With GGA-PBEsol, we obtain for Re6Mo18Ti3Se32 (R3, #146) a maximum local magnetic moment of 0.39 μB, a μ0M of 0.02 T, a magnitude of the spin polarization at the Fermi level of 92 % and a magnetic energy difference ΔE = E_other − EFM (lowest-energy other order) of 8 meV per magnetic atom. With HSE, we obtain for WSc3O6 (P-1, #2) a maximum local magnetic moment of 0.65 μB and a μ0M of 0.00 T.